Simulation summary

KNbN2 (space group #61) by DFT-r2SCAN => conduction-band effective mass 1.19 m_0
AgGaTeSe (space group #9) by r2SCAN+rVV10 => conduction-band effective mass 0.10 m_0
YSeCl (space group Pmmn) by r2SCAN+rVV10 => conduction-band effective mass 1.22 m_0
niobium dioxide bromide (NbO2Br) (space group #129) by r2SCAN+rVV10 => conduction-band effective mass 0.43 m_0
double perovskite Ba2CaMoO6 by DFT-r2SCAN => conduction-band effective mass 0.93 m_0
MgIn2Se4 (space group R-3m) by DFT-r2SCAN => conduction-band effective mass 0.18 m_0
HgCdI4 (space group Pban) by DFT-r2SCAN => conduction-band effective mass 0.28 m_0
InGaO3 II by DFT-r2SCAN => conduction-band effective mass 0.23 m_0
WZ gallium monoarsenide by r2SCAN+rVV10 => conduction-band effective mass 0.09 m_0; vs experiment: GaAs (zincblende, F-43m): electron mass = 0.068 m_e
GaSnSbO6 (space group #8) by DFT-r2SCAN => conduction-band effective mass 0.29 m_0
BeCN2 (space group #1) by r2SCAN+rVV10 => conduction-band effective mass 0.60 m_0
monoclinic thallium indium sulfide by r2SCAN+rVV10 => conduction-band effective mass 0.28 m_0
IrIBr2 (space group #12) by r2SCAN+rVV10 => conduction-band effective mass 1.61 m_0
Ba2CaTeO6 (space group #225) by DFT-r2SCAN => conduction-band effective mass 0.49 m_0
MgGa4N4 (space group R-3m) by DFT-r2SCAN => conduction-band effective mass 0.19 m_0
Li5CuI6 (space group #157) by r2SCAN+D4 => conduction-band effective mass 0.37 m_0
clinopyroxene CaZnGe2O6 (space group #15) by DFT-r2SCAN => conduction-band effective mass 0.37 m_0
inverse perovskite Sr3SbN by r2SCAN+rVV10 => conduction-band effective mass 0.29 m_0
Lu3Ag2AuO6 (space group #12) by DFT-r2SCAN => conduction-band effective mass 0.62 m_0
HfSBr2 (space group #71) by r2SCAN+rVV10 => conduction-band effective mass 0.70 m_0
Li8ThO6 (space group #148) by DFT-r2SCAN => conduction-band effective mass 0.71 m_0
SiAsH (space group #36) by r2SCAN+rVV10 => conduction-band effective mass 0.38 m_0
HgSi2O4 (space group R-3m) by DFT-r2SCAN => conduction-band effective mass 0.59 m_0
Sr3In2As4 (space group C2/c) by r2SCAN+rVV10 => conduction-band effective mass 0.20 m_0